{"compound": "cubic BaZrO3", "space_group": "Pm-3m", "system": "started as P4mm", "method": "PBEsol", "B0 [GPa]": 163}